Simulation summary

[PBEsol] kesterite BeCu2SnSe4: calculated energy separation between the highest filled and lowest empty states = 0.167 eV
[rMS-RPBEl] zinc-blende InAs: calculated energy separation between the highest filled and lowest empty states = 0.000 eV